Calculated properties

Task: estimate the DFT (PBE) result for BaBiSe [P4/nmm, no. 129].
Answer: theoretical density 6.41 g/cm3, decomposition energy (negative if stable) 272 meV atom⁻¹, E_coh 3.46 eV per atom and DOS at EF 1.11 per eV per atom